Computed values

Calculations on Cu2MnSiS4 in I-42m, No. 121 with r2SCAN yield a vibrational contribution to the free energy at 50 K of 43 meV per atom, a vibrational contribution to the free energy at 100 K of 40 meV per atom, a vibrational contribution to the free energy at 200 K of 25 meV per atom, a vibrational contribution to the free energy at 298 K of 0.0 meV per atom, a vibrational contribution to the free energy at 600 K of -117 meV per atom and a vibrational contribution to the free energy at 1000 K of -331 meV per atom. Calculations on Ca2PtO4 in Pbam, No. 55 with r2SCAN yield a calculated minimum direct band gap with spin-orbit coupling of 1.77 eV.